Calculated properties

r²SCAN+U run on PbCu₃Mg₃Cd₂V₆O₂₄ [P1, no. 1] (remark: the magnetic order is undecided) finished: max. atomic moment = 0.73 μ_B, μ_0M_s = 0.02 T, energy advantage of parallel spin alignment over the best alternative arrangement = -12 meV per magnetic atom
r²SCAN run on C15 ZrW₂, (111) face finished: workfunction = 3.00 eV
phonons alone in PBEsol, with the spins held in order, at 300 K run on PuNi3-type ThFe₃ (remark: relaxed again to a volume 8% smaller than its try's) finished: electron mean free path due to electron-phonon scattering at room temperature = 4.3 nm, electron-phonon resistivity ρe-ph at room temperature = 72.08 uOhm cm
r²SCAN+rVV10 run on Ti₅Bi [P6̄2m, no. 189] finished: E_f = -0.03 eV atom⁻¹
r²SCAN run on CeHf7O16 [P1] finished: lattice thermal conductivity along the most conductive direction at room temperature (BTE, r2SCAN) = 6.44 W/(m K)
GGA-PBEsol run on ZnInPSe [R3m, no. 160], temperature: 300 finished: largest eigenvalue of the κl tensor at room temperature (Peierls–Boltzmann equation, DFT-PBEsol) = 15.20 W/(m K), average lattice thermal conductivity of the isotopically pure crystal at room temperature (BTE, PBEsol) = 15.18 W/(m K), relative contribution of four-phonon processes to the scattering of heat-carrying modes at room temperature, from the Boltzmann transport equation with the PBEsol functional = 19.7 %, PBEsol BTE phonon MFP at 50% thermal conductivity accumulation at room temperature = 102.3 nm, κ_lat (a axis, 300 K, PBEsol BTE) = 15.20 W/(m K), lattice thermal conductivity along the b axis at room temperature from the Boltzmann transport equation with PBEsol = 15.20 W/(m K)
TASK run on BaMg5As4 [P-3m1] finished: computed TASK lowest direct band gap minus fundamental band gap = 0.72 eV
HSE run on KTP-type CsTiO(AsO₄) finished: computed minimum direct band gap = 4.96 eV, ρ = 4.48 g cm⁻³, formation energy ΔEcp relative to the most competing phases = -32 meV/atom [measured: density = 4.511 g/cm³ (single crystal)]
r²SCAN run on SrSi₄O₉ [P321, no. 150] finished: shear modulus μ = 71 GPa, modulus of elasticity = 179 GPa
r²SCAN+rVV10 run on AgSbS₁₆F₆ [C2/c, no. 15] finished: E_f = -0.77 eV atom⁻¹
the bands' velocities (r²SCAN, with PBEsol's spin-orbit correction) run on HfNb₂C₂ [Immm, no. 71] finished: intraband plasma energy at the r2SCAN level = 4.04 eV
HSE06+D3 run on Ag₂ZnSiTe₄ [I4̄2m, no. 121] finished: computed minimum direct band gap = 1.10 eV, ρ = 5.97 g cm⁻³, formation energy ΔEcp relative to the most competing phases = 37 meV/atom
r²SCAN run on Ti4Ta2C5 [C2/m], (10-1) surface finished: surface formation energy = 2.13 J m-2
r²SCAN run on monoclinic AlNbO₄, (001) face finished: ionization potential = 7.15 eV
r²SCAN run on LiMgAg₄ [C2/m, no. 12] finished: cell volume per atom = 17.0 Å^3/atom
derived from Eliashberg theory (on r²SCAN's linear response, with PBEsol's spin-orbit correction) run on La₄Ga₂Sn₅ [P2/m, no. 10] finished: clean-limit depairing current density = 0.00 MA/cm²
DD-r²SCANH with spin-orbit coupling run on CaCu₂O₄ [I4₁/a, no. 88] finished: computed energy band gap = 2.07 eV
r²SCAN+rVV10 run on Sr2SbH [P4/nmm], (001) surface finished: surface formation energy = 0.53 J m-2
r²SCAN run on YSc₄O [Cmcm, no. 63] finished: cell volume per atom = 21.0 Å^3/atom
r²SCAN run on Zn2TiO4 [P4322] finished: shear modulus μ = 66 GPa, modulus of elasticity = 175 GPa
HSE run on AgBTeS [Cc, no. 9] finished: computed minimum direct band gap = 1.80 eV, computed band gap including spin-orbit coupling = 1.75 eV
r²SCAN run on Pb₂(BO₃)Br [P321, no. 150], gap: own, wavelength: 589, thickness: 500 finished: computed absorption onset relative to the band gap = 0.11 eV, computed Kane energy at the minimum direct band gap = 1.00 eV, n(589 nm) = 2.15, Δn at 589 nm = 0.029
r²SCAN run on A15 Mo₃Si [Pm3̄n, no. 223], (210) face finished: surface formation energy = 2.90 J m-2
optB86b-vdW run on CaCN₂ [R3̄m, no. 166] finished: net magnetic moment μ = 0.00 Bohr magnetons per atom